Computed values

compound & case & method & remark & result \\
\hline
amorphous phase of As$_{2}$Se$_{3}$ & one NH3 molecule, static geometry at the minimum-energy site of one simulation cell, centre 2.76 Å from the closest atom of the guest-free glass, closest contact N···As = 2.42 Å & r²SCAN+rVV10 & a learned potential made the glass & highest harmonic frequency from the guest-only partial Hessian 3510 cm⁻¹; ω$_{harm}$ of the guest (2nd highest mode, fixed host) 3500 cm⁻¹; ω$_{harm}$ of the guest (3rd highest mode, fixed host) 3390 cm⁻¹; 4th highest harmonic vibrational wavenumber of the guest in the rigid glass 1620 cm⁻¹; 5th highest harmonic vibrational wavenumber of the guest in the rigid glass 1600 cm⁻¹; 6th highest harmonic vibrational wavenumber of the guest in the rigid glass 1160 cm⁻¹ \\
amorphous phase of LaAlO$_{3}$ & one He atom, static geometry at the minimum-energy site of one simulation cell, centre 2.38 Å from the closest atom of the guest-free glass, closest contact He···O = 2.55 Å & r²SCAN+rVV10 & a learned potential made the glass & highest harmonic frequency from the guest-only partial Hessian 340 cm⁻¹; ω$_{harm}$ of the guest (2nd highest mode, fixed host) 250 cm⁻¹ \\
amorphous phase of GeSe$_{2}$ & one NH3 molecule, static geometry at the minimum-energy site of one simulation cell, centre 2.51 Å from the closest atom of the guest-free glass, closest contact N···Se = 2.71 Å & r²SCAN+rVV10 & a learned potential made the glass; counted from a lower form of the glass & 7th highest harmonic vibrational wavenumber of the guest in the rigid glass 420 cm⁻¹; 8th highest harmonic vibrational wavenumber of the guest in the rigid glass 370 cm⁻¹; 9th highest harmonic vibrational wavenumber of the guest in the rigid glass 190 cm⁻¹; 10th highest harmonic vibrational wavenumber of the guest in the rigid glass 110 cm⁻¹ \\